Simulation summary

Compound & Symmetry & Case & Theory & Result \\
\hline
tetragonal Na2Sr2Hg & P4/mmm & wavelength: 633, thickness: 10 & DFT (PBEsol) & CIE a* -2; CIE 1976 colour parameter b* 12; CIE 1976 a,b chroma 12; solar absorptivity of a planar surface 27 %; luminous transmittance in daylight (10 nm film) 62 %; width of the photon-energy interval showing hyperbolic behaviour 0.00 eV \\
trigonal InNb6S8 & P-3 & wavelength: 633, thickness: 10 & r2SCAN+rVV10 & CIE a* -5; CIE 1976 colour parameter b* 4; CIE 1976 a,b chroma 6; solar absorptivity of a planar surface 55 %; luminous transmittance in daylight (10 nm film) 26 %; width of the photon-energy interval showing hyperbolic behaviour 0.51 eV \\
Sc2HfSe4 & P21/m & wavelength: 633, thickness: 200 & r2SCAN+rVV10 & CIE a* 2; CIE 1976 colour parameter b* -11; CIE 1976 a,b chroma 11; solar absorptivity of a planar surface 63 %; luminous transmittance in daylight (200 nm film) 3 %; width of the photon-energy interval showing hyperbolic behaviour 0.00 eV \\
cubic Li3Ge & Fm-3m & wavelength: 633, thickness: 10 & DFT (PBEsol) & CIE a* 66; CIE 1976 colour parameter b* -2; CIE 1976 a,b chroma 66; solar absorptivity of a planar surface 32 %; luminous transmittance in daylight (10 nm film) 90 %; width of the photon-energy interval showing hyperbolic behaviour 0.00 eV \\
rhombohedral SrYS2 & R-3m & wavelength: 633, thickness: 10 & DFT (PBEsol) & CIE a* 42; CIE 1976 colour parameter b* -1; CIE 1976 a,b chroma 42; solar absorptivity of a planar surface 49 %; luminous transmittance in daylight (10 nm film) 90 %; width of the photon-energy interval showing hyperbolic behaviour 0.00 eV \\
cubic PbMo2O6 & Fm-3m & wavelength: 633, thickness: 10 & DFT (PBEsol) & CIE a* 2; CIE 1976 colour parameter b* -30; CIE 1976 a,b chroma 30; solar absorptivity of a planar surface 47 %; luminous transmittance in daylight (10 nm film) 92 %; width of the photon-energy interval showing hyperbolic behaviour 0.00 eV \\
orthorhombic Li13Cu4Cl9 & Cmmm & wavelength: 729, thickness: 10 & r2SCAN meta-GGA & CIE a* 5; CIE 1976 colour parameter b* 10; CIE 1976 a,b chroma 11; solar absorptivity of a planar surface 58 %; luminous transmittance in daylight (10 nm film) 58 %; width of the photon-energy interval showing hyperbolic behaviour 0.99 eV \\
tetragonal LiMg4Au5Ge5 & I-4 & wavelength: 633, thickness: 10 & DFT (PBEsol) & CIE a* 26; CIE 1976 colour parameter b* 12; CIE 1976 a,b chroma 29; solar absorptivity of a planar surface 35 %; luminous transmittance in daylight (10 nm film) 59 %; width of the photon-energy interval showing hyperbolic behaviour 0.00 eV \\
BaDyS2 & Fd-3m & wavelength: 555, thickness: 200 & DFT (PBEsol) & CIE a* 28; CIE 1976 colour parameter b* -21; CIE 1976 a,b chroma 34; solar absorptivity of a planar surface 49 %; luminous transmittance in daylight (200 nm film) 30 %; width of the photon-energy interval showing hyperbolic behaviour 0.00 eV \\
Na9Ga25N25 & P3m1 & wavelength: 1064, thickness: 10 & DFT (PBEsol) & CIE a* -7; CIE 1976 colour parameter b* -8; CIE 1976 a,b chroma 10; solar absorptivity of a planar surface 65 %; luminous transmittance in daylight (10 nm film) 88 %; width of the photon-energy interval showing hyperbolic behaviour 0.00 eV \\
tetragonal Sr2Ti2O5 & P4_2/mmc & wavelength: 633, thickness: 10 & r2SCAN meta-GGA & CIE a* 6; CIE 1976 colour parameter b* -12; CIE 1976 a,b chroma 14; solar absorptivity of a planar surface 67 %; luminous transmittance in daylight (10 nm film) 94 %; width of the photon-energy interval showing hyperbolic behaviour 0.52 eV \\
tetragonal Rb10Cu7Hg5Te20 & P-4m2 & wavelength: 555, thickness: 200 & r2SCAN meta-GGA & CIE a* -6; CIE 1976 colour parameter b* -8; CIE 1976 a,b chroma 10; solar absorptivity of a planar surface 59 %; luminous transmittance in daylight (200 nm film) 6 %; width of the photon-energy interval showing hyperbolic behaviour 1.39 eV \\